In6AlAs6Sb (space group R3m) | HSE06 hybrid DFT | calculated band gap 0.00 eV
Hf2S2SeTe (space group Cm), Cm order with 50% unlike pairs | HSE06 hybrid DFT (remark: doubtful: a label or description may not fit the structure that was computed) | calculated band gap 0.55 eV
trigonal Ga$_{6}$P$_{2}$BiSb$_{3}$ (space group P3m1) | HSE06 hybrid DFT | calculated band gap 0.00 eV
orthorhombic niobium trisulfide (space group Cmcm) | DFT-LDA | calculated band gap 0.00 eV; vs experiment: NbS3 (type II, P21/m): band gap = 0.38 eV (Peierls (CDW) gap 2Δ, below the Peierls transition, resistivity)
trigonal Sn$_{3}$S$_{4}$Te$_{2}$ (space group P3m1), keeping the Zr$_{3}$S$_{4}$Te$_{2}$ lattice | rev-vdW-DF2 | calculated band gap 0.00 eV
Co4PdAl5 (space group P4/mmm) | DFT (PBEsol) | calculated band gap 0.00 eV
Ti4CdSiC2 (space group P-6m2), on the lattice of Ti4InSiC2 | HSE06 hybrid DFT | calculated band gap 0.00 eV
triclinic Ni$_{10}$SeS$_{7}$ (space group P1) | HSEsol | calculated band gap 0.00 eV
spinel nickel germanate | DD-r²SCANH | calculated band gap 3.78 eV
β-molybdenum digermanide (space group I4/mmm) | TASK | calculated band gap 0.00 eV; vs experiment: MoGe2 (phase not stated): band gap = 0 eV (metallic, no gap)
LiBaPb3B3N6 (space group R-3m) | HSE06 hybrid DFT | calculated band gap 1.06 eV
orthorhombic Ti$_{2}$TaMoCo$_{12}$ (space group Fmm2) | BEEF-vdW | calculated band gap 0.00 eV
Lu2HfN2S2 (space group I4/mmm) | HSE06 hybrid DFT | calculated band gap 1.77 eV
tetragonal La$_{2}$BiAs (space group P4/mmm), at a pressure of 2 GPa | DFT (PBEsol) | calculated band gap 0.00 eV
monoclinic silicon diselenide (space group P2$_{1}$/c), -2% uniaxial deformation along [010] | PBE0-1/3 | calculated band gap 4.48 eV; vs experiment: unstrained SiSe2 (phase not stated): band gap = 2.4 eV
C10H8Br2F2N2Pt (space group P-1), at 0.5 GPa | DD-RSH-CAM | calculated band gap 5.14 eV
orthorhombic Mg$_{2}$Pb$_{3}$Se$_{3}$S$_{2}$ (space group Imm2), -1.5% uniaxial deformation along [100] | HSE06 hybrid DFT | calculated band gap 1.04 eV
VGe (space group P213) | HSE06 hybrid DFT | calculated band gap 0.00 eV
stannite Cu2ZnSiS4 (space group I-42m) | DFT-LDA | calculated band gap 1.17 eV; vs experiment: Cu2ZnSiS4 (orthorhombic, wurtzite-derived, Pmn21): band gap = 2.94 eV
Ca5Au4Mg (space group P4/mmm), +2.4% uniaxial strain along [001] | PBEsol+SOC | calculated band gap 0.00 eV
cubic KVN$_{2}$ (space group Fd$\bar{3}$m), keeping the RbVN$_{2}$ lattice | HSE03 | calculated band gap 1.08 eV
orthorhombic Co$_{3}$PdNi$_{2}$ (space group Amm2) | PBEsol+DMFT | calculated band gap 0.00 eV
Au2CuPbTe4 (space group I-42m) | vdW-DF2 | calculated band gap 0.00 eV
monoclinic Na$_{3}$Mn$_{2}$BiO$_{6}$ (space group C2) | HSE06 hybrid DFT | calculated band gap 2.34 eV